1. LiBiS2 (space group C2/m): r²SCAN+rVV10 static dielectric constant 167
2. C4 Hg1 N4 Pb1 S4 (space group I222): r2SCAN static dielectric constant 14
3. Hf1 Ra1 S3 (space group I4/mcm): r2SCAN static dielectric constant 60
4. Ca2ScVO6 (space group R3): r2SCAN static dielectric constant 42
5. K1 Mg2 P3 Zn2 (space group R$\bar{3}$m): r2SCAN static dielectric constant 84
6. P3 Sc1 Zn3 (space group R3m): r2SCAN static dielectric constant 32
7. Be1 F3 Tl1 (space group Cmc2$_{1}$): r2SCAN static dielectric constant 11
8. ordered Zr$_{0.5}$Ti$_{0.5}$O$_{2}$ (space group P2/c): r2SCAN static dielectric constant 28 [experiment: Zr0.5Ti0.5O2 (phase not stated): static permittivity 39.9 (ceramic, furnace-cooled (low) form)]